r2SCAN+D3(BJ) predicts that the (10-10) surface of Zr6AlAs2 (space group P-62m) (12.7 Å film) has a vacuum work function of 3.49 eV. HSE06 hybrid DFT predicts that a (11-20) slab of magnesium titanium carbide MgTi2C (space group R-3m, No. 166) (6.1 Å film) has a vacuum work function of 3.33 eV. HSE06 hybrid DFT gives a (110) slab of BaCd intermetallic (space group Pm-3m, No. 221) (8.8 Å film) a vacuum work function of 2.48 eV. DFT-LDA gives a (010) slab of magnesium iridium phosphide MgIrP (space group P21/c, No. 14) (5.2 Å film) a vacuum work function of 4.54 eV. HSE06 hybrid DFT predicts that the (11-20) surface of Zn2Al3 (space group P-3m1) (9.8 Å film) has a vacuum work function of 4.19 eV. r2SCAN meta-GGA predicts that the (001) surface of SrRu2Ge2 (space group Fddd) (9.7 Å film) has a vacuum work function of 3.28 eV. DFT-LDA gives a (001) slab of La2YNi intermetallic (space group Pnma, No. 62) (9.4 Å film) a vacuum work function of 3.20 eV. r2SCAN+D3(BJ)-ATM gives the (11-20) surface of Mg2InN (space group R-3m) (8.0 Å film) a vacuum work function of 3.90 eV. HSE12s predicts that a (11-20) slab of SrMgNiGa intermetallic (space group R3m, No. 160) (8.5 Å film) has a vacuum work function of 3.19 eV. HSE06 hybrid DFT predicts that the (11-20) surface of Mo2CSi (space group P-6m2) (8.9 Å film) has a vacuum work function of 4.24 eV. BEEF-vdW predicts that a (110) slab of lanthanum copper tin antimonide LaCu2SnSb (space group P4/nmm, No. 129) (6.6 Å film) (remark: doubtful: the cells may differ in a second way, such as a distortion that only some of them made, so their differences needn't come from the stated change) has a vacuum work function of 4.26 eV. DFT (PBEsol) predicts that a (001) slab of Sc2SbS (space group Pnma, No. 62) (6.5 Å film) has a vacuum work function of 2.23 eV.